## HfO2 (space group Pca21), Ta on Hf's site, in its lowest form at each charge
DFT-HSE06 results
remark: the supercell may bias an open shell's anisotropy; not checked against measurements
change in defect formation energy at -1.5% volumetric strain under hydrostatic deformation, charge state 0: -38 meV
change in defect formation energy at +1.5% volumetric strain under hydrostatic deformation, charge state 0: 39 meV
change in defect formation energy at -2% biaxial strain in the (001) plane for charge state 0: -101 meV
change in defect formation energy at +2% biaxial strain in the (001) plane for charge state 0: 55 meV
formation energy relative to the unstrained crystal at -1% strain under [100] uniaxial stress, defect charge 0: -27 meV
formation energy relative to the unstrained crystal at +1% strain under [100] uniaxial stress, defect charge 0: 9 meV

## c-Si, oxygen–hydrogen complex (O_i–H_i), lowest formation energy configuration for each q
DFT-HSE06 results
hydrostatic strain-induced shift in formation energy for charge state q = -1 at ΔV/V = -1.5%, with EF at the valence band maximum: 110 meV
hydrostatic strain-induced shift in formation energy for charge state q = -1 at ΔV/V = +1.5%, with EF at the valence band maximum: -107 meV
formation energy relative to the unstrained crystal at -2% biaxial strain in the (001) plane, most stable orientation, defect charge -1, Fermi energy at the valence band edge: 83 meV
formation energy relative to the unstrained crystal at +2% biaxial strain in the (001) plane, most stable orientation, defect charge -1, Fermi energy at the valence band edge: -352 meV
change in defect formation energy at -1% strain under uniaxial stress along [110] for charge state -1, most favorable orientation, Fermi level at the VBM: -66 meV
change in defect formation energy at +1% strain under uniaxial stress along [110] for charge state -1, most favorable orientation, Fermi level at the VBM: -114 meV

## 4H-SiC (space group P63mc), F on C's site next to interstitial F, in its lowest form at each charge
DFT-HSE06 results
remark: not checked against measurements
change in defect formation energy at -1.5% volumetric strain under hydrostatic deformation, charge state 0: 260 meV
change in defect formation energy at +1.5% volumetric strain under hydrostatic deformation, charge state 0: -255 meV
change in defect formation energy at -2% biaxial strain in the (001) plane for charge state 0: 528 meV
change in defect formation energy at +2% biaxial strain in the (001) plane for charge state 0: -648 meV
formation enthalpy change of the defect in charge state 0 with uniaxial loading along [100] to -1% strain, preferred orientation: 94 meV
formation enthalpy change of the defect in charge state 0 with uniaxial loading along [100] to +1% strain, preferred orientation: -133 meV

## wurtzite AlN (space group P63mc), vacancy–germanium complex (Va_Al–Ge_Al), lowest formation energy configuration for each q
DFT-HSE06 results
remark: not checked against measurements
hydrostatic strain-induced shift in formation energy for charge state q = -1 at ΔV/V = -1.5%, with EF at the valence band maximum: 72 meV
hydrostatic strain-induced shift in formation energy for charge state q = -1 at ΔV/V = +1.5%, with EF at the valence band maximum: -86 meV
change in defect formation energy at -2% biaxial strain in the (001) plane for charge state -1, with the Fermi level at the VBM: 420 meV
change in defect formation energy at +2% biaxial strain in the (001) plane for charge state -1, with the Fermi level at the VBM: -518 meV
change in defect formation energy at -1% strain under uniaxial stress along [100] for charge state -1, most favorable orientation, Fermi level at the VBM: 82 meV
change in defect formation energy at +1% strain under uniaxial stress along [100] for charge state -1, most favorable orientation, Fermi level at the VBM: -93 meV